DFT results

formula & symmetry & system & functional & remark & result \\
\hline
Ag1 Nb1 & P4/mmm & - & GGA-PBEsol & - & mean density of states in a window of roughly ±0.2 eV centred on E$_{F}$ 0.898 states/eV per atom; mean Fermi speed 5.622 10⁵ m/s; energy difference ΔE with respect to the Pmma phase -7.83 meV per atom \\
Co2 Ir1 & I4/mmm & constrained to the Co$_{2}$Cu lattice & GGA-PBE & doubtful & mean density of states in a window of roughly ±0.2 eV centred on E$_{F}$ 1.337 states/eV per atom \\